First-principles data

At the hybrid DFT (HSE06) level, a K2PO3F(001) slab (Pnma, No. 62) (top layer O (out of OF), then F (out of OF), K, P, 2 O, K, K, 2 O, P, K, OF, OF and K, from the bulk band edges) shows an E_vac − E_CBM of 0.79 eV.
According to DFT (r2SCAN), a tetragonal trirutile Ta2CrO6(110) slab (top layer 3 O, then Cr2Ta4O6, from the bulk band edges) has an E_vac − E_CBM of 4.28 eV.
According to DFT (r2SCAN), a WO3(102) slab (P21/c, No. 14) (top layer O, then O and W, from the bulk band edges) has an E_vac − E_CBM of 6.84 eV.
According to hybrid DFT (HSE06), a CuLa2SbS5(100) slab (Ima2, No. 46) (top layer half a layer of S, then LaSbS, from the bulk band edges) has an E_vac − E_CBM of 3.68 eV.